First-principles data

[DFT (PBEsol)] RhCo(10-10) (R-3m), 3.8 Å thick layer: surface energy = 2.65 J m-2
[MACE-MPA-0 (machine-learned potential)] InGa2N3 (P3m1), neutral vacancy on the indium sublattice (site 1 of 2), pure-element reservoirs, 36-atom supercell: formation enthalpy = 5.12 eV
[LAK] LiNbO3(001) (C2/c), 19.6 Å thick layer: electron affinity = 3.55 eV [experimental value: LiNbO3 (R3c): electron affinity 1.5 eV]
[PET-MAD-S 1.6+D3(BJ) (machine-learned potential)] ordered Sn0.1Ge0.1Si0.8C (Pm): atomic volume = 11.0 A^3/atom
[WC] CaBiS2F, sheet: electron affinity = 4.40 eV
[hybrid DFT (HSE06)] In2GaAs2Sb (P3m1), neutral vacancy on the indium sublattice (site 4 of 4), supercell of 36 atoms (remark: doubtful): net spin magnetisation per cell = 0.468 μB, maximum site-projected spin moment = 0.084 μB
[DFT (r2SCAN)] 3R-LaCuO2, neutral copper self-interstitial, biaxially strained by -1.5% in the (0001) plane (ordered-cell indices), supercell of 28 atoms: net spin magnetisation per cell = 1 μB, maximum site-projected spin moment = 0.092 μB
[HSE06@PBE] YGaSe3 (P3m1), freestanding sheet, 1-layer-thick film: theoretical direct gap Eg,dir = 0.853 eV
[r²SCAN+D3(BJ)] LiRuIn2 (Fm-3m), neutral vacancy on the ruthenium sublattice, supercell of 32 atoms: N(E) within ~0.4 eV of EF = 0.407 states/eV per atom
[DFT (PBEsol)] CdHgZnTe3, (010)-oriented film, approximately 9 Å in thickness, {100}-oriented in the parent tetragonal frame, sulfur in place of the outermost tellurium: theoretical direct gap Eg,dir = 0.671 eV
[DFT (PBEsol)] L11 NiCu(11-20) (R-3m), 6.2 Å thick layer (remark: doubtful): spin polarisation near the Fermi level = -47.29 %, maximum site-projected spin moment = 0.443 μB
[hybrid DFT (HSE06)] HgCd2S2Se(11-20) (P3m1), 8.4 Å thick layer: electron affinity = 4.15 eV
[WC] L12 AuAg3(111) (Pm-3m), 9.6 Å thick layer: work function Φ = 4.69 eV
[DFT (r2SCAN)] iridarsenite (IrAs2), (010) surface plane, 9.1 Å thick layer: surface energy = 1.50 J m-2
[hybrid DFT (HSE06)] β-Si3N4 (P63/m), (0001) surface, 7.3 Å film: ionization potential = 6.62 eV
[PBE0@PBE] Hf3ZrO8 (Pmm2), neutral O vacancy (site 5 of 6), 24-atom cell: theoretical maximum bandgap in the neighbourhood of the Fermi energy = 3.352 eV, theoretical gap between the highest occupied and lowest unoccupied levels = 2.607 eV